First-principles data

With r²SCAN, we obtain for the (10-10) surface of Hf3RhCo2Al3 (P-62m) (11.9 Å film) a work function φ of 4.05 eV.
Calculations on CoMn4Ni3 (Im-3m) with rMS-RPBEl yield a DOS within ~0.4 eV of EF of 0.366 states/eV per atom, a spin polarization ratio near the Fermi energy of 1.92 % and a max. atomic spin moment ms of 3.618 μ_B.
With r²SCAN, we obtain for arsenopyrite-type AsFeTe (010) (12.1 Å thick film) an E_vac − E_VBM of 5.27 eV.
With PBEsol, we obtain for Ta substituting for Sc in Sc2Pd4ZnIn (R-3m) (1 in 8) a DOS within ~0.4 eV of EF of 0.549 states/eV per atom.
Calculations on Ta-site vanadium in PtS6SnTa (P1) (site fraction 1/4) with SevenNet-0 (machine-learned potential) (remark: doubtful: it includes the strain energy of another functional's geometry) yield a ΔE_sub of 0.57 eV.
With HSE06, we obtain for neutral v_O in AgNO3 (R-3c) (30-atom supercell) an average displacement of first-nearest-neighbor atoms away from the defect site of -0.106 angstrom and a maximum displacement of a host atom from its unrelaxed position of 1.236 angstrom.
Calculations on As2Au2BaCa (P-3m1) with MACE-MPA-0 (machine-learned potential) yield a C44 of 24.54 GPa, a VRH Poisson's ratio of 0.262, a longitudinal wave velocity of the polycrystalline aggregate of 3.341 km/s, a vt (polycrystal) of 1.897 km/s and a Debye temperature ΘD from the average sound velocity of 213.7 K.
With sX-LDA, we obtain for Ge_Ga (site 4 of 4) in Al2Ga4PSb5 (P3m1) (site fraction 1/12) a computed energy of the lowest unoccupied state relative to the highest occupied state of 0.000 eV.